Simulation summary

| formula | symmetry | system | functional | remark | result |
|---|---|---|---|---|---|
| SrSbAs | Cmcm | - | HSE06 | doubtful | density of states N(E) averaged over approximately EF ± 0.2 eV 0.317 states/eV per atom |
| ordered Ta0.5Nb0.5 | Cmme, No. 67 | - | HSE06 | - | density of states N(E) averaged over approximately EF ± 0.2 eV 1.150 states/eV per atom; average band velocity magnitude at EF 4.848 10⁵ m/s |
| NiAu3 | P4/mmm, No. 123 | -4.5% biaxial strain in the (001) plane | PBEsol | - | density of states N(E) averaged over approximately EF ± 0.2 eV 0.606 states/eV per atom; average band velocity magnitude at EF 5.292 10⁵ m/s; ΔE vs. the undeformed cell 14.97 meV per atom; avg. in-plane stress (+ = tension) -4.292 GPa |
| Ba2Rh | P-3m1, No. 164 | on the lattice of Ba2Au | TPSS | - | density of states N(E) averaged over approximately EF ± 0.2 eV 0.785 states/eV per atom; average band velocity magnitude at EF 3.779 10⁵ m/s |